Compound & Symmetry & Case & Method & Result \\
\hline
FeCu2Ga4 & I4/mmm & under biaxial strain of -2% in the (100) plane & DFT-r2SCAN & calculated bandgap energy 0.0 eV \\
HfTi3Si2C6 & P3m1 & under biaxial strain of -1.5% in the (0001) plane & PET-OMat-S (machine-learned potential) & energy relative to the unstrained structure 5.605 meV per atom; mean in-plane normal stress in the tension-positive convention -4.780 GPa \\